At the r2SCAN level, Na5TeO6 [C2/m] shows a net magnetization of 0.08 μ_B/atom.
At the r2SCAN level, Pt3Cd [Pm-3m] shows a shear modulus of elasticity of 55.4 GPa, an elastic modulus of 153 GPa, a Poisson's ratio σ of 0.38, a calculated density of 18.1 g/cm³, a bulk modulus −V(∂P/∂V) of 211 GPa and a universal anisotropy index A^U of 0.64.